Simulation summary

Nb2W4Mo3 in P-3m1, neutral Nb-on-Mo antisite (next to 8 W), 36-atom cell, from the pure elements by SOGGA (remark: doubtful: it includes the strain energy of another functional's geometry) → defect formation enthalpy ΔH_f -0.2 eV
Cu2CdGeSe4 in Pc, neutral Cu-on-Ge antisite, 32-atom cell, from the pure elements by PBEsol → defect formation enthalpy ΔH_f 0.9 eV
Pd5Au2Sb in C2/m, neutral Sb vacancy, 32-atom cell, from the pure elements by MACE-MPA-0 (machine-learned potential) → defect formation enthalpy ΔH_f 2.9 eV
Ba2Mg4Sn3Sb in P-4m2, neutral Ba self-interstitial (Ba_i), 30-site supercell, all Δμ = 0 relative to the elemental phases by PET-OMAD-S (machine-learned potential) → defect formation enthalpy ΔH_f 2.4 eV
sodium hexafluorostannate in P4_2/mnm, neutral Na self-interstitial (Na_i), 36-site supercell, all Δμ = 0 relative to the elemental phases by PBEsol+D3(BJ) (remark: doubtful: it includes the strain energy of another functional's geometry) → defect formation enthalpy ΔH_f -1.2 eV
CuAsSe2 in Pnma, neutral Cu-on-As antisite (Cu_As), 32-site supercell, all Δμ = 0 relative to the elemental phases by rVV10 → defect formation enthalpy ΔH_f 0.2 eV
Ba4BiSe2 in I41/amd, neutral Bi vacancy, 28-atom cell, from the pure elements by r2SCAN → defect formation enthalpy ΔH_f 3.9 eV
Cs3Au2I in P4/mmm, neutral I vacancy (V_I), 24-site supercell, all Δμ = 0 relative to the elemental phases by MS-B86bl (remark: doubtful: it includes the strain energy of another functional's geometry) → defect formation enthalpy ΔH_f 3.0 eV
Sc2IrNi3 in R-3m, neutral Ir vacancy (V_Ir), 24-site supercell, all Δμ = 0 relative to the elemental phases by PBEsol → defect formation enthalpy ΔH_f 3.1 eV
ZrI2Cl in Amm2, neutral I vacancy (V_I) (site 3 of 3), 32-site supercell, all Δμ = 0 relative to the elemental phases by r²SCAN+D3(BJ) → defect formation enthalpy ΔH_f 3.6 eV
Ba6RhSb2 in P31m, neutral Rh self-interstitial (Rh_i), 27-site supercell, all Δμ = 0 relative to the elemental phases by HSE06 (remark: doubtful: it includes the strain energy of another functional's geometry) → defect formation enthalpy ΔH_f -1.0 eV
Pd3Zn2O8 in C2/m, neutral Pd self-interstitial (Pd_i), 26-site supercell, all Δμ = 0 relative to the elemental phases by r2SCAN → defect formation enthalpy ΔH_f 2.3 eV
TiAlN in I-4m2, neutral Al vacancy, 30-atom cell, from the pure elements by LDA (remark: doubtful: it includes the strain energy of another functional's geometry) → defect formation enthalpy ΔH_f 1.3 eV
Zr6RhAs2 in P31m, neutral Zr vacancy (V_Zr) (13-fold site), 27-site supercell, all Δμ = 0 relative to the elemental phases by HSE06 (remark: doubtful: it includes the strain energy of another functional's geometry) → defect formation enthalpy ΔH_f 3.2 eV
RbKI2O6 in Pm, neutral O vacancy (V_O) (3-fold site), 30-site supercell, all Δμ = 0 relative to the elemental phases by AM05 (remark: doubtful: it includes the strain energy of another functional's geometry) → defect formation enthalpy ΔH_f 0.8 eV
Mo7Ni in Im-3m, neutral Mo vacancy (V_Mo) (next to 8 Mo), 32-atom supercell, Mo-rich conditions by LDA (remark: doubtful: it includes the strain energy of another functional's geometry) → defect formation enthalpy ΔH_f 3.3 eV
Pb4Cd2Se5Te in P-3m1, neutral Cd vacancy, 36-atom cell, from the pure elements by PET-OMat-S (machine-learned potential) → defect formation enthalpy ΔH_f 1.3 eV
Fe4GaGe3 in R3, neutral Ga vacancy (V_Ga), 32-site supercell, all Δμ = 0 relative to the elemental phases by MACE-MPA-0 (machine-learned potential) → defect formation enthalpy ΔH_f 1.5 eV
Ta2Nb2As5P3 in Cm, neutral As-on-P antisite (As_P) (next to 3 As, 2 Nb and 1 Ta), 36-site supercell, all Δμ = 0 relative to the elemental phases by PBEsol → defect formation enthalpy ΔH_f 0.4 eV
HfIr3B4 in P-3, neutral Ir vacancy, 48-atom cell, from the pure elements by PBEsol → defect formation enthalpy ΔH_f 2.7 eV
Pb2Sn4Se5Te in P3m1, neutral Pb self-interstitial (Pb_i), 36-site supercell, all Δμ = 0 relative to the elemental phases by r²SCAN+SOC (remark: doubtful: it includes the strain energy of another functional's geometry) → defect formation enthalpy ΔH_f 1.9 eV
YbCoIn5 in P4/mmm, neutral In-on-Yb antisite (In_Yb), 28-site supercell, all Δμ = 0 relative to the elemental phases by r2SCAN → defect formation enthalpy ΔH_f 3.2 eV
RhPtNi2Ge2 in P4mm, neutral Rh-on-Ni antisite (Rh_Ni), 24-site supercell, all Δμ = 0 relative to the elemental phases by SCAN+rVV10 (remark: doubtful: it includes the strain energy of another functional's geometry) → defect formation enthalpy ΔH_f 0.2 eV
YPt3Ni2 in P6/mmm, neutral H interstitial (H_i), 36-site supercell, all Δμ = 0 relative to the elemental phases by r2SCAN → defect formation enthalpy ΔH_f 0.6 eV